Simulation summary

At the r2SCAN meta-GGA level, a Zn atom (bonded to 4 O at 1.88 to 2.02 Å) in amorphous InGaZnO4 of low density (5.24 g/cm³) (defect-free, quenched sample 1) (remark: such values missed their lab check; a learned potential made the glass) shows a ⁶⁷Zn NMR quadrupolar coupling parameter C_Q of -18.9 MHz and a quadrupole asymmetry parameter η of 0.13.